First-principles data

## Sc2VIr5B2 (P4/mbm)
r2SCAN+rVV10 results
average DOS within approximately ±0.4 eV of the Fermi level: 0.339 states/eV per atom
spin polarization near EF: 50.18 %
highest spin moment of any atom: 1.164 μ_B

## AgAlCu (P21/m, #11), (001)-oriented surface, 8.2 Å thick layer
r2SCAN results
surface energy σ: 1.4 J m⁻²

## FeLa2O6Pd (R-3, #148), Ni_Pd center, 1-in-4 replacement
r2SCAN+rVV10 results
remark: not the ground state; doubtful: it includes the strain energy of another functional's geometry
substitution energy: -1.9 eV

## PdZn5 (P-62m, #189), v_Zn^0 center (next to 3 Pd and 9 Zn), Pd-rich environment, 36 atoms per supercell
MACE-MPA-0 (machine-learned potential) results
E_f: 0.4 eV

## Mg2Tl (P-62m, #189), (10-10)-oriented surface, 21.1 Å thick layer
HSE06 results
E_vac − EF: 3.8 eV

## Al3Cu2 (P-3m1, #164), (11-20)-oriented surface, 6.1 Å thick layer
LDA results
E_vac − EF: 4.5 eV

## Ag4Pd5Pt (P4/mmm, #123), (110)-oriented surface, 3.9 Å thick layer
HSE06 results
E_vac − EF: 4.7 eV

## CoPt6Ni5 (P4/mmm), neutral Pt vacancy (next to 2 Co, 6 Ni and 4 Pt), 48-atom cell, from the pure elements
MACE-MPA-0 (machine-learned potential) results
E_f: 1.7 eV

## N5Ti2Zr3 (I4/mmm, #139)
PBEsol results
average DOS within approximately ±0.2 eV of the Fermi level: 0.392 states/eV per atom

## L12 TiIr3 (Pm-3m), Mo substituting for Ti, 1 in 8
r2SCAN results
lattice parameter a: 3.852 Å
⟨dNN⟩ (dopant site, 12-fold coordination): 2.711 Å
lattice volume change on a per-atom basis: 0.110 %

## NbNiO4 (C2/m, #12), (001)-oriented surface, 12.2 Å thick layer
r2SCAN+rVV10 results
average DOS within approximately ±0.2 eV of the Fermi level: 0.127 states/eV per atom
spin polarization near EF: 94.31 %
highest spin moment of any atom: 1.190 μ_B

## Ga2STe, Ge_Ga center (next to 1 Ga, 1 S and 2 Te) in a sheet, 1-in-16 replacement
WC results
calculated largest Eg near the Fermi energy: 1.160 eV
calculated E_LUMO − E_HOMO: 0.000 eV

## ReAgF6 (R-3), neutral F interstitial, 32-atom cell, from the pure elements
PBEsol results
E_f: -2.3 eV

## AsLa2Se (I41/amd, #141), v_La^0 center, supercell of 32 atoms
r2SCAN results
average nearest-neighbor outward relaxation at the defect site: 0.057 Å
maximum host-atom displacement: 0.088 Å

## Au2Sn3 (R-3c, #167), (10-11)-oriented surface, 11.7 Å thick layer
r2SCAN results
E_vac − EF: 4.5 eV

## NTi3Zn2 (P4132, #213), (001)-oriented surface, 8.4 Å thick layer
r2SCAN results
average DOS within approximately ±0.2 eV of the Fermi level: 0.951 states/eV per atom